DFT results

We ran HSE06 on r²SCAN+rVV10 geometries on polar o-Hf0.5Zr0.5O2 co-doped on the cation sublattice with Sc (6.25%) and W (3.12%) (zero external stress, single Zr15Hf14Sc2WO64 SQS cell, lowest-lying free (unconstrained) switching path found, 32-f.u. cell) (remark: not checked against measurements) and found that its switching barrier Eb is 38.4 meV per formula unit. We ran r²SCAN on an In atom (bonded to 6 O at 2.06 to 2.51 Å) in non-crystalline In2O3 (undefected host, quenched structure no. 6) (remark: such values missed their lab check, which had only other elements; a learned potential made the glass; the sign means little, as η is near 1) and found that its ¹¹⁵In NMR quadrupolar coupling parameter C_Q is -238 MHz and its η (EFG) is 0.99. When an F atom (in F4Mo; bonded to Mo; F-Mo 1.80 Å) of reacted MoF6 (split into F4Mo (on Hf and O) and 2 × F (on Hf)) on clean m-HfO2(001) (adsorbed at a surface density of 0.95 × 10¹⁴ per cm²) is calculated with r²SCAN ΔSCF on r²SCAN+rVV10 geometries (remark: not checked against measurements; the surface is metastable, as it has a lower form; other products may be lower), the initial-state component of the F 1s binding energy shift with respect to F bound to Mo in gaseous MoF6 is 0.12 eV. When the gas-phase dissociative ionization e⁻ + V(SiMe3)Cl3 → V(SiMe3)Cl2 + Cl⁺ + 2 e⁻ is calculated with PBE0-D3(BJ)//ωB97X-D3(BJ) (remark: not checked against measurements), the thermochemical reaction threshold ΔE(0 K) is 16.59 eV. We ran HSE on an As vacancy near the interface of Al2O3 on As-terminated In0.5Ga0.5As(001) (6.8 Å into the In0.5Ga0.5As from interface 1, the upper As-terminated (001) face of In0.5Ga0.5As against Al2O3, at a site bonded to 2 Ga + 2 In) (remark: one site in one model; one charge is only metastable; this method missed its lab check; includes rebonding) and found that its ΔQ = (Σ mi ΔR_i²)^½ between charge states +1 and -1 is 11.9 amu^½ Å. When the reaction RuCl4* + Si* → RuCl3* + SiCl* on Ru/Si-terminated CsCl-type RuSi(110) precovered with 14.4 Si per nm² (simulation cell of 0.97 nm² in the surface plane) is calculated with harmonic transition-state theory on rev-vdW-DF2 (remark: this method missed its lab check on clean surfaces' barriers; the surface itself rearranges; an adsorbed state may be short-lived; only an estimate, as no saddle converged), the log₁₀(k1/s⁻¹), forward step, per site with θ = 1 for each adsorbed reactant, T = 200 °C is -17.1, the log₁₀(k1/s⁻¹), forward step, per site with θ = 1 for each adsorbed reactant, T = 300 °C is -11.6 and the log₁₀(k1/s⁻¹), forward step, per site with θ = 1 for each adsorbed reactant, T = 400 °C is -7.8. We ran r²SCAN on a Zn atom (bonded to 4 O; 3.07 Å from the defect) at an O vacancy with one H 2.4 Å away (charge -1; as H on metal; the missing O was bonded to 1 Ga and 3 Zn; the metals nearest to the vacant site are Zn at 1.6 Å, Ga at 1.8 Å, Zn at 2.0 Å, Zn at 2.5 Å and Zn at 3.5 Å) in amorphous gallium zinc oxide with an atomic Ga:Zn ratio of 1:2 (remark: not checked against measurements; a learned potential made the glass; metals trap two of the electrons, and in HSE06 such forms are almost never as stable as charge +1; without the cell's charged background, about 0.2 eV higher per unit of positive charge; with the core hole its sign may differ) and found that its Zn 1s binding energy shift in the initial-state approximation, relative to the Zn mean in the pristine film is -0.35 eV and its initial-state Zn 1s core-level binding energy shift relative to the same atom in the defect-free structure is -0.16 eV. We ran rev-vdW-DF2 on the band of the symmetric Mo-Cl stretch of Cl bonded to Mo (one mode per cell) at the reacting site before the step O-MoCl4* + SiH4 → O-MoHCl3* + SiH3Cl (earlier: MoCl5 binds at O-H and loses Cl as HCl) on (101)-oriented alpha-cristobalite SiO2 with 4.9 Q3 Si-OH surface sites per nm² (lateral cell size 1.6 nm²) (remark: not checked against measurements) and found that its absolute IR intensity A per cell (E-field perpendicular to the surface) is 14 km/mol. When N2H4* → NH2NH* + H* on Mo(110) precovered with 7.1 CO/nm² (simulation cell of 1.12 nm² in the surface plane) is calculated with harmonic transition-state theory on rev-vdW-DF2 (remark: this method missed its lab check on clean surfaces' barriers; any barrier to entering the layer is left out), the common logarithm of the reaction probability per surface collision from the gas phase at 300 °C, layer blocking not included is 0.0. We ran r²SCAN+rVV10 on a single chromium atom on the (110) face of rhodium (remark: this method missed its lab check on metal adatoms; the slab's magnetism may be an artefact) and found that its adatom adsorption energy E_ads (gas-phase atom as zero, negative if bound) is -3.782 eV. We ran r²SCAN on a pair made of Cl on the C site and Mg on the Si site in 4H-carborundum (polytype 4H, defect charge -1, positions: C (4-fold Si coordination, 1.88-1.90 Å) and Si (4-fold C coordination, 1.88-1.89 Å)) (remark: such values missed their lab check; the frozen core may make Si's shifts 10 to 20% too large) and found that its initial-state Si 2p core-level binding-energy shift relative to the perfect crystal, averaged over 2 atoms 2.8 Å from the defect center is 0.71 eV, its initial-state Si 2p BE shift vs. pristine bulk (one atom, 3.1 Å from defect center) is -0.97 eV, its initial-state Si 2p core-level binding-energy shift relative to the perfect crystal, averaged over 2 atoms 3.2 Å from the defect center is -0.63 eV and its initial-state Si 2p core-level binding-energy shift relative to the perfect crystal, averaged over 3 atoms 3.8 Å from the defect center is -0.51 eV. When Be on C's site next to a vacancy of C in C (space group Fd-3m) (charge -1, spin 1/2, about Cs symmetry, nucleus: C with 3 C at 1.50 to 1.53 Å and 1 Be at 1.81 Å, 2.97 Å from the atom with the most spin, mean of 2 alike) is calculated with DD-PBE0 on HSE06 geometries, the carbon-13 contact hyperfine coupling is -10.2 MHz, the dipolar part of the ¹³C hyperfine interaction, (A∥ − A_iso)/2 is -3.52 MHz and the Voronoi atomic spin population ρ is -0.030 electrons. When a pair made of a substitutional In atom and a substitutional Te atom in c-elemental silicon (charge 0, spin 1/2, about C3v symmetry, nucleus: Si with 4 Si at 2.35 to 2.36 Å, 5.77 Å from the atom with the most spin, mean of 6 alike) is calculated with r²SCAN on HSE06 geometries (remark: the cell is far too small for this state; the isotropic part lacks core polarization), the isotropic hyperfine interaction with the ²⁹Si nucleus is -21.2 MHz and the A_dip(²⁹Si) (A∥ = A_iso + 2A_dip) is -0.39 MHz. When an excess Ge atom in non-crystalline ZrO2 (q = 0, average of the lowest-energy sites of the cells) is calculated with r²SCAN (remark: a learned potential made the glass; charge or spin leaves the guest in some cells), the QTAIM charge of Ge is 0.77 e and the total spin magnetic moment is 0.0 μB. We ran optB86b-vdW on r²SCAN geometries on vacancy-mediated migration of Be in cobalt disilicide (CoSi2) (space group Fm-3m, cubic) (substituting for Si, as a complex with a vacant Si site) (remark: the same calculation in r2SCAN missed its lab check; an upper bound) and found that its activation energy of diffusion at a fixed vacancy concentration is 1.45 eV. We ran transition-state theory on HSE06-D3(BJ)//r²SCAN+rVV10 on the etch step (*N)2(*NH)SiF + HCl(g) → (*N)(*NH)SiClF + *NH (HCl breaking the Si-N back bond (to *N)) on β-Si3N4(0001) terminated with 6.0 NH2/nm² and 6.0 NH/nm² (lateral cell area of 1.50 nm²) (remark: r2SCAN+rVV10 missed its lab check on barriers; a higher saddle may lie on the way; the saddle covers only a later part of the step) and found that its log10 of the rate per vacant site in s⁻¹ for barrier crossing from the gas phase, 1 Torr and 250 °C is -14.0, its log10 of the rate per vacant site in s⁻¹ for barrier crossing from the gas phase, 1 Torr and 600 °C is -7.4, its log10 of the rate constant (s⁻¹) from the adsorbed state at 25 °C is -32.6, its log10 of the rate constant (s⁻¹) from the adsorbed state at 250 °C is -13.0 and its log10 of the rate constant (s⁻¹) from the adsorbed state at 600 °C is -2.5. When a Zr atom (in C11H24N3Zr; bonded to 3 N and 5 C, and to O of the surface) of reacted ZrCp(NMe2)3 (turned into C11H24N3Zr (with H from the slab, on O)) on hydroxylated (001) face of anatase-phase TiO2 bearing 4.7 terminal OH groups per square nanometer (adsorbed at a surface density of 0.78 × 10¹⁴ per cm²) is calculated with r²SCAN ΔSCF on r²SCAN+rVV10 geometries (remark: its lab check passed, but had no case like this; the real surface's full reconstruction is left out; its calibration, in a metal, may not carry over; other products may be lower; less sure for a transition metal in a compound), the BE(Zr 3d5/2) relative to E_vac of the surface prior to adsorption (single-line experimental calibration) is 185.93 eV. We ran GGA-PBEsol on tetragonal (P42/nmc) ZrO2 with uncompensated vacancies on 3.12% of the O sites (clamped to the polar phase's (111) plane at +2% biaxial strain, in its own lowest orientation, Zr32O62 cell) (remark: not checked against measurements; the tetragonal cell has distorted in this method) and found that its smallest pseudocubic lattice constant is 5.100 Å, its intermediate pseudocubic lattice constant is 5.101 Å and its length of the longest pseudocubic cell edge is 5.215 Å. We ran r²SCAN+rVV10 on AlN in the flat-layer P6_3/mmc-type hexagonal structure (planarity imposed), with Ca on 4.17% and Sn on 4.17% of cation sites (stress-free, Al44Ca2Sn2N48 SQS supercell, one configuration) (remark: not checked against measurements) and found that its unit-cell edge length a is 3.333 Å and its c is 4.214 Å. When the surface reaction CH3Cl* → CH3* + Cl* on aluminum-terminated D023-ZrAl3(110) is calculated with RPBE//rev-vdW-DF2, the intrinsic activation energy of the surface step, from the adsorbed reactant is 0.35 eV and the transition-state level on the energy profile, with the gas-phase reactant as zero is 0.36 eV. We ran harmonic transition-state theory on optB88-vdW//rev-vdW-DF2 on the dissociation of adsorbed HfHCl2 into adsorbed HfHCl and Cl on the Hf/N-terminated HfN(100) surface (remark: the same calculation in rev-vdW-DF2 missed its lab check on barriers) and found that its log10 k_fwd (s⁻¹) at 200 °C is 5.6, its log10 k_fwd (s⁻¹) at 300 °C is 6.9, its log10 k_fwd (s⁻¹) at 400 °C is 7.7 and its log10 of the reverse rate constant in s⁻¹ at 300 °C, per site at unit coverages is 8.5. We ran r²SCAN on 4H-SiC (P63mc) with Bi on 0.781% of the C sites (3.8×10²⁰ cm⁻³) (periodic array of neutral dopants, site beside 4 Si (hexagonal), at the undoped r2SCAN lattice, site symmetry 3m, no spin-orbit coupling) (remark: not checked against measurements; another form is close in energy, and other methods may prefer it; its carriers are neither clearly free nor bound) and found that its calculated mean position of the majority-spin Bi p level in the band gap with respect to the valence band top is 0.34 eV, its calculated majority-spin Bi p in-gap band minimum relative to the VBM is 0.10 eV, its calculated top of the majority-spin Bi p impurity band in the band gap, measured from the valence band maximum is 0.58 eV, its occupied fraction of the majority-spin Bi p-derived defect level in the energy gap is 100 % and its percentage of the majority-spin Bi p in-gap level residing on the Bi atom is 27 %. When GaN (P63mc) with Ti on 2.78% of the Ga sites (1.2×10²¹ cm⁻³) (periodic array of neutral dopants, at the undoped r2SCAN lattice, site symmetry m, no spin-orbit coupling) is calculated with TASK on r²SCAN geometries (remark: not checked against measurements; another form is close in energy, and other methods may prefer it; dopant states pin the Fermi level, so the carrier count is an estimate), the cell volume times rms matrix element of the dopant potential between conduction states separated by 0.61 Å⁻¹ and lying 1.21 eV from the band edge is 40 eV Å³. When cleavage on the (100) plane of TiAl3 (space group I4/mmm) (D022 structure) is calculated with r²SCAN (remark: this method missed its lab check; r2SCAN probably overstates the clean faces' magnetism; leaves out plastic flow and lattice trapping), the ideally brittle (Griffith) mode I toughness, minimised over crack front orientation is 0.93 MPa m^0.5 and the mode I critical stress intensity factor from the Griffith criterion, maximized over crack-front directions is 0.94 MPa m^0.5. When C2 adsorbed on the I-precovered (3.3 nm⁻²), Al/Co-terminated CoAl(110) surface (simulation cell of 0.91 nm² in the surface plane) is calculated with optB88-vdW//rev-vdW-DF2 (remark: the same calculation in rev-vdW-DF2 missed its lab check on clean surfaces; the program warned about an electronic state), the E_ads − E_ads(clean surface), positive if weaker is -0.11 eV. When a pair made of a vacant O site and the H interstitial in A-type lanthanum(III) oxide (charge -3, spin 1, on the O site with 4 La at a mean 2.39 Å, about C3v symmetry, nucleus: La with 1 H at 2.29 Å and 6 O at 2.39 to 3.01 Å, with the most spin, mean of 3 alike) is calculated with HSE (remark: not fully relaxed), the Voronoi atomic spin population ρ is 0.218 electrons, the integrated s spin density inside the atomic PAW sphere is 0.003 electrons, the atomic p spin population ρp (PAW sphere) is 0.011 electrons, the d-orbital spin population in the atom's PAW sphere is 0.078 electrons and the f-projected spin magnetization within the atom's PAW sphere is 0.010 electrons. We ran DD-PBE0 on HSE06 geometries on a pair made of As on the N site and Mn on the Ga site in wurtzite gallium mononitride (space group P63mc, hexagonal) (charge 0, spin 2, about C3v symmetry, nucleus: Ga with 4 N at 1.94 to 2.01 Å, 4.55 Å from the atom with the most spin) (remark: the isotropic part lacks core polarization) and found that its isotropic hf interaction constant a of ⁶⁹Ga is 5.33 MHz and its dipolar hyperfine coupling T(⁶⁹Ga) (A∥ = A_iso + 2T) is 0.33 MHz. We ran transition-state theory with Eckart tunneling on r²SCAN-D4//ωB97X-D3(BJ) on the exchange reaction TaH3Br2(g) + SiH4(g) → TaH4Br(g) + SiH3Br(g) (remark: not checked against measurements) and found that its log₁₀[k∞(100 °C)/(cm³ molec⁻¹ s⁻¹)] is -26.5, its log₁₀[k∞(200 °C)/(cm³ molec⁻¹ s⁻¹)] is -22.7, its log₁₀[k∞(300 °C)/(cm³ molec⁻¹ s⁻¹)] is -20.7 and its log₁₀[k∞(400 °C)/(cm³ molec⁻¹ s⁻¹)] is -19.6. We ran r²SCAN+rVV10 on the etch step Cl2(g) → Cl (on 1 Al) + Cl (on 1 O), with the surface's Al-O formed (Cl2 breaking its Cl-Cl bond) on bare amorphous Al2O3 (1.11 nm² cell) (remark: not checked against measurements; one patch of a glass that a learned potential made) and found that its intrinsic activation barrier (referenced to the adsorbed reactants) is 0.66 eV, its saddle-point energy relative to the separated-reactant asymptote is -0.04 eV and its energy barrier for the reverse reaction is 0.24 eV. We ran r²SCAN on an excess La atom in non-crystalline Zn2SiO4 (q = +3, average of the lowest-energy sites of the cells) (remark: a learned potential made the glass) and found that its QTAIM charge of La is 2.27 e and its total spin magnetic moment is 0.0 μB. We ran r²SCAN+rVV10 on polar orthorhombic (Pca21) ZrO2 with Tb on 18.8% of the cation sites and compensating vacancies on 4.69% of the O sites (stress-free, Zr26Tb6O61 SQS supercell, one configuration) (remark: the polar phase is strongly distorted; a more distorted form of the stress-free polar phase is lower) and found that its ⟨ε^S⟩, static relative permittivity is 28.3, its ε11^S (static, a = long axis) is 23.7, its κ along b (static, fixed strain) is 26.5 and its εcc(0) at fixed strain, c being the polar axis is 34.8. We ran B3LYP-D4/C-PCM with no outer waters on WO2(C2HO4)(C2O4)(H2O)⁻ (aq) (distorted octahedral, singlet, ligand bound by 3 carboxyl O, protonated at carboxyl O; ligand, in any protonation state: oxalate) and found that its minimum W–O_carboxyl bond distance is 2.017 Å, its largest distance from W to a coordinated carboxyl O atom is 2.138 Å, its shortest W=O bond length is 1.725 Å, its longest W–oxo distance is 1.734 Å and its r(W–O_water) is 2.340 Å.